When AgCu2Pt in Cmmm is calculated with r2SCAN, the compression modulus is 172 GPa. When Al7Ir4La3 in C2/m is calculated with r2SCAN, the compression modulus is 111 GPa.